Within r²SCAN+rVV10//rev-vdW-DF2, the reaction Al(iPr-amd)(CH3)* → Al(iPr-amd)* + CH3* on Al/Cu-terminated θ-CuAl2(101) (iPr-amd: N,N'-diisopropylacetamidinate) (remark: this method puts whole depositions too far uphill) is found to have a reaction energy (each species adsorbed separately) of 0.41 eV.
SiCl₂I₂(ads) → SiClI₂(ads) + Cl(ads) on Si-terminated Mo₅Si₃(110) was studied in r²SCAN+rVV10//rev-vdW-DF2 (remark: not checked against measurements), where its reaction energy (each species adsorbed separately) equals -1.67 eV.
The ligand transfer F* + SiCl4 → Cl* + SiFCl3, which hands Cl to a top Al atom (originally bonded to 5 F; already with 1 Cl in place of as many F) on 5-coordinate surface site on α-AlF₃(011̄2) (1.92 nm² supercell) was studied in ωB97M-V//r²SCAN+rVV10 (remark: not checked against measurements; other bonds change too), where its reaction energy (from the separated reactants to the adsorbed products, before desorption) equals -0.37 eV.
Within RPBE//r²SCAN+rVV10, the reaction SnH2* → Sn* + H2(g) (elimination from an adsorbed fragment; the group's H leaves with one of its own H atoms) bridging the two atoms of one dimer (Si and Si) on otherwise unpassivated Si(001)-(2×1) (2.36 nm² supercell) (remark: not checked against measurements) is found to have a reaction energy (to the separated products) of -0.17 eV.
The etch step (*NH)SiF(CH3)2 + HCl(g) → *NH2 + SiClF(CH3)2(g) (HCl breaking the last Si-N back bond) on SiO₂(101) surface in the α-cristobalite phase with a silanol number of 4.9 OH/nm² (single silanols) (cell area 1.63 nm²) was studied in HSE06-D3(BJ)//r²SCAN+rVV10 with a CCSD(T) cluster correction (remark: not checked against measurements), where its reaction energy (from the separated reactants to the separated products) equals 0.04 eV, its reaction energy (from the separated reactants to the adsorbed products, before desorption) equals -0.45 eV and its desorption energy of the gaseous product equals 0.49 eV.
the dissociation of Al(CH₃CH(CH₂)CH₃)3Cl* into Al(CH₃CH(CH₂)CH₃)2Cl* and CH₃CH(CH₂)CH₃* on Al-terminated Ni₂Al₃(101̄1) was studied in RPBE//rev-vdW-DF2 (remark: this method puts whole depositions too far uphill), where its reaction energy (each species adsorbed separately) equals -0.64 eV.
The reaction Si-H + HBr → Si-Br + H2 of one molecule with one Si-H bond in hydrogenated amorphous silicon carbonitride (a-SiCN:H, 21 at.% H, Si₄₆N₃₂C₂₆H₂₈ cell) (at a 1.49 Å scissile bond chosen as representative, where the attacked silicon has 1 H, 1 N and 2 C ligands and the leaving hydrogen binds 1 Si) was studied in PBE0-D3(BJ) on r²SCAN+rVV10 geometries (remark: the same calculation in r2SCAN+rVV10 missed its lab check on reaction energies; the glass is a bond-switching model; this glass's gap and easiest reactions may be those of defects), where its reaction energy (from the free gas and the empty glass, with the by-product removed to the gas, negative if favourable) equals -0.80 eV.
Within r²SCAN+rVV10//rev-vdW-DF2, the reaction IrCp(CO)2* → IrCp(CO)* + CO* on Ir(100) (remark: this method puts whole depositions too far uphill; an adsorbate's ring lies on the surface, and has nearly left its metal) is found to have a reaction energy (each species adsorbed separately) of -0.47 eV.
the reaction RuCp(CO)2* → Ru(CO)2* + (Cp)* on Ru(10-11) was studied in r²SCAN+rVV10//rev-vdW-DF2 (remark: this method puts whole depositions too far uphill), where its reaction energy (each species adsorbed separately) equals -0.58 eV.
Within RPBE//rev-vdW-DF2, scission of surface-bound CCHCHCHCC into surface-bound CCHCHCHC and a carbon adatom on Rh(100) (remark: not checked against measurements) is found to have a reaction energy (each species adsorbed separately) of -0.33 eV.
N₂O* dissociation to NO* + N* on O/Mo(110) with 10.7 O atoms/nm² (supercell area of 1.12 nm²) was studied in RPBE//rev-vdW-DF2 (remark: not checked against measurements; the layer rearranges into a higher form than its reference, and a lower one may exist; an adsorbed state may be short-lived; it may split as it lands; the layer has a lower arrangement that the search missed), where its reaction energy (each species adsorbed separately) equals -2.09 eV.
Within optB88-vdW//rev-vdW-DF2, F–H bond cleavage in HF* on Al-terminated D0₂₃-ZrAl₃(110) (remark: not checked against measurements) is found to have a reaction energy (each species adsorbed separately) of -1.97 eV.
Within r²SCAN+rVV10//rev-vdW-DF2, the reaction CHCHCHCHCH* → CHCHCHCHC* + H* on Pt(111) (remark: not checked against measurements) is found to have a reaction energy (each species adsorbed separately) of -0.26 eV.
the reaction SiH3CH3* → CH3* + SiH3* on Ni-terminated δ-Ni2Si(100) (axes b < a < c) precovered with 5.7 Cl per nm² (supercell area of 1.05 nm²) was studied in rev-vdW-DF2 (remark: not checked against measurements), where its reaction energy (each species adsorbed separately) equals 0.16 eV.
The reaction Ti-O + CH3OH → Ti-OCH3 + H-O of one molecule with one Ti-O bond in amorphous TiO2 (at one 1.95 Å bond picked as typical, with the attacked Ti bonded to 6 O, and the leaving O to 3 Ti at angles of 107° and 135° to the bond) was studied in r²SCAN on r²SCAN+rVV10 geometries (remark: the same calculation in r2SCAN+rVV10 missed its lab check on reaction energies; a learned potential made the glass; other bonds change too; the search is unsure in glasses with a metal; the attacked bond doesn't fully break), where its reaction energy (from the free gas and the empty glass, negative if favourable) equals 3.04 eV.
The reaction Ta-N + NH3 → Ta-NH2 + H-N of one molecule with one Ta-N bond in Ta₃N₅ in non-crystalline form (one typical reaction site, bond length 2.04 Å, first shell of the attacked Ta: 6 N, of the leaving N: 4 Ta at 99°, 112° and 127° to the bond) was studied in rev-vdW-DF2 on r²SCAN+rVV10 geometries (remark: the same calculation in r2SCAN+rVV10 missed its lab check on reaction energies; a learned potential made the glass; other bonds change too; the search is unsure in glasses with a metal; the attacked bond doesn't fully break), where its reaction energy (from the free gas and the empty glass, negative if favourable) equals 0.98 eV.
Within rev-vdW-DF2, the reaction SiH3CH3* → SiH2CH3* + H* on Ni/Si-terminated NiSi(111) precovered with 1.9 Me-amd per nm² (1.54 nm² cell, Me-amd: N,N'-dimethylacetamidinate) (remark: not checked against measurements; the layer rearranges into a higher form than its reference, and a lower one may exist; the search may have missed a lower arrangement of the layer) is found to have a reaction energy (each species adsorbed separately) of -0.97 eV.
Ru(OH)(ads) → RuO(ads) + H(ads) on RuAl(110) with mixed Al/Ru termination was studied in rev-vdW-DF2 (remark: this method puts whole depositions too far uphill), where its reaction energy (each species adsorbed separately) equals -0.03 eV.
The reaction Y-O + NH3 → Y-NH2 + H-O of one molecule with one Y-O bond in Y₂Si₂O₇ in non-crystalline form (at one typical 2.3 Å bond of the attacked YO7 unit, leaving-group O attached to 1 Si and 3 Y, its other bonds at 98°, 105° and 129° to this one) was studied in rev-vdW-DF2 on r²SCAN+rVV10 geometries (remark: the same calculation in r2SCAN+rVV10 missed its lab check on reaction energies; a learned potential made the glass; other bonds change too; the search is unsure in glasses with a metal; the attacked bond doesn't fully break), where its reaction energy (from the free gas and the empty glass, negative if favourable) equals 1.98 eV.
Within r²SCAN on r²SCAN+rVV10 geometries, the reaction Si-O + NH3 → Si-NH2 + H-O of one molecule with one Si-O bond in TiSi₂O₆ in non-crystalline form (at one 1.61 Å bond selected for low product energy, attacked Si coordinated by 4 O, leaving O by 1 Si and 1 Ti, Si–O–Ti angle 159°) (remark: the same calculation in r2SCAN+rVV10 missed its lab check on reaction energies; a learned potential made the glass; other bonds change too; the search is unsure in glasses with a metal; includes a lasting rearrangement of the glass) is found to have a reaction energy (from the free gas and the empty glass, negative if favourable) of -0.53 eV.
Within r²SCAN+rVV10//rev-vdW-DF2, the reaction Ti(HN(CH3)2)(N(CH3)2)(NH2)(Cp)* → Ti(N(CH3)2)(NH2)(Cp)* + HN(CH3)2* on N/Ti-terminated TiN(100) (remark: this method puts whole depositions too far uphill) is found to have a reaction energy (each species adsorbed separately) of -1.51 eV.
adsorbed CF₂C(O)CHC(CF)O → adsorbed CC(O)CHC(CF₂)O + adsorbed F on η2-CuAl(001) with Al/Cu termination, lattice axes labelled so that b < c < a was studied in r²SCAN+rVV10//rev-vdW-DF2 (remark: not checked against measurements), where its reaction energy (each species adsorbed separately) equals -2.61 eV.
Within rev-vdW-DF2 on r²SCAN+rVV10 geometries, the reaction As-As + HCl → As-Cl + H-As of one molecule with one As-As bond in amorphous As2Se3 (lowest found in a search over such bonds) (remark: the same calculation in r2SCAN+rVV10 missed its lab check on reaction energies; a learned potential made the glass) is found to have a reaction energy (from the free gas and the empty glass, negative if favourable) of -0.16 eV.
Within r²SCAN+rVV10//rev-vdW-DF2, CH₃NCH₂* dissociation into CH₃NCH* + H* on ScSi(010) (Sc/Si termination, c < a < b setting) (remark: not checked against measurements) is found to have a reaction energy (each species adsorbed separately) of 0.04 eV.